Calculated properties

PBEsol gives C1 Ge4 Si1 (P3m1) ([1$\bar{1}$00] axis strained uniaxially by +0.75%) a calculated band gap of 0.00 eV.

HSE06 predicts that intermetallic BaLaCa$_{2}$Pt (P4/mmm) has a calculated band gap of 0.00 eV.